formula, symmetry, case, theory, average outward displacement of the defect's nearest neighbors [angstrom], largest host-atom relaxation distance [angstrom]
WTaN2, P3m1, "neutral tungsten antisite on the tantalum site (WTa), under -1.2% of biaxial strain in the (0001) plane, 36-atom cell", DFT (PBEsol), -0.005, 0.012
Pt2Ge, P31m, "neutral Ge vacancy (site 1 of 2), 27-atom cell", DFT (PBEsol), -0.095, 0.566
Al3Ga2AsSb4, Cm, "neutral arsenic antisite on the aluminum site (AsAl) (site 2 of 3), 30-atom cell", DFT (PBEsol), 0.111, 0.173
InY3P4, Pm-3m, "neutral yttrium antisite on the indium site (YIn), 32-atom cell", r2SCAN meta-GGA, 0.010, 0.010